* tetragonal PbRbIBr2 (P4/mbm): r²SCAN+rVV10 electron mass (in the ab plane) 1.4 m_e, electron mass (along c) 0.076 m_e
* monoclinic IrCuCa2O6 (P21/c): r²SCAN states at Fermi level with spin-orbit coupling 0.11 per eV per atom, cohesive energy with spin-orbit coupling 4.98 eV/atom